Task: estimate the PBE0-D3(BJ) result for the gas-phase reaction GeH3I → GeH2 + HI (remark: not checked against measurements; the saddle lies below the separated products).
Answer: activation enthalpy at 298 K (one step) 206.2 kJ/mol and activation entropy at 298 K and 1 bar (one step) 30 J/(mol K)

Q: What does r²SCAN+rVV10 give for a free-standing (101) film of 8 cation layers cut from polar orthorhombic (Pca21) ZrO2 (polar axis c, at -3% biaxial strain, bare, faces named by its polarization as cut) (remark: not checked against measurements; the film left that phase as it relaxed, and what it became depends on the search)?
A: The mean cation Bader charge in cation layer 7 (counted from the polarization's positive face) is 2.66 e and the mean cation Bader charge in cation layer 8 (counted from the polarization's positive face) is 2.61 e.

Task: estimate the PBE0-D3(BJ)/SMD//B3LYP-D4 result for the aqueous cleavage of the Sn-O bond of Sn(CH3)(OH)2-OSn(OH)2CH3 (a cluster model of a tin-oxo resist) by water (helped by NH3) (hydrolytic pathway, 1 M etchant, 3 added explicit waters) (remark: this method missed its lab check; the change with temperature is unreliable; rough, as its top isn't a saddle; the metal has fewer neighbors than in many solids, so may react far more easily than its film; the metal may hold too few waters; ωB97M-V's barriers on metals are below measured ones; forms with a further bridge, which can be much lower, were left out).
Answer: log10 of the Eyring rate per bond in s⁻¹ (80 °C, 1 mol/L of etchant) 9.8

Task: estimate the PBE0-D3(BJ) result for the gas-phase reaction [La(SiMe3)3]2 → 2 La(SiMe3)3 (remark: not checked against measurements).
Answer: dissociation enthalpy at 298 K 347.8 kJ/mol and reaction entropy at 298 K and 1 bar 271 J/(mol K)

Task: estimate the r²SCAN+rVV10//rev-vdW-DF2 result for the reaction Ru(C6H6)(tmm)* + O* → Ru(cyclo[CCHCHCHCHCH])(tmm)* + OH* on Ru(0001) (tmm: trimethylenemethane) (remark: this method puts whole depositions too far uphill).
Answer: reaction energy (each species adsorbed separately) -2.75 eV

Task: estimate the r²SCAN-D4/SMD//B3LYP-D4 result for the aqueous cleavage of the Si-C bond of Si(OH)3-CH2Cl (a cluster model of a low-k film, as made or after a plasma) by HF2⁻ (3 further explicit waters, etchant at 1 mol/L, associative path) (remark: this method missed its lab check; the change with temperature is unreliable).
Answer: log10 of the Eyring rate per bond in s⁻¹ (80 °C, 1 mol/L of etchant) -5.7

Q: What does HSE06 on r²SCAN+rVV10 geometries give for antipolar orthorhombic (Pbca) Hf0.5Zr0.5O2 with Y on 6.25% of the cation sites and compensating vacancies on 1.56% of the O sites (clamped to the polar phase's (001) plane at 0% biaxial strain, in its own lowest orientation, one quasi-random Hf15Zr15Y2O63 cell) (remark: not checked against measurements)?
A: The highest filled level relative to the polar Pca21 film's (aligned at the anions) is -0.09 eV and the lowest empty level relative to the polar Pca21 film's (aligned at the anions) is 0.03 eV.

Q: What does RPBE//r²SCAN+rVV10 give for the etch step (*Si)2(*SiF)Si• + NF3(g) → (*Si)2(*SiF)SiF + NF2(g) (the dangling bond taking F from NF3) on (2×1)-reconstructed Si(100) surface with each dimer atom capped by a single F (A$_{cell}$ = 1.18 nm²) (remark: r2SCAN+rVV10 missed its lab check on barriers; semilocal DFT tends to lower or remove radicals' barriers)?
A: The activation barrier (from the adsorbed state) is -0.02 eV, the transition-state energy (relative to the separated reactants) is 0.19 eV, the reverse barrier (from the adsorbed products) is 3.01 eV and the overall barrier (largest rise from any state to a later one, desorption included) is 0.20 eV.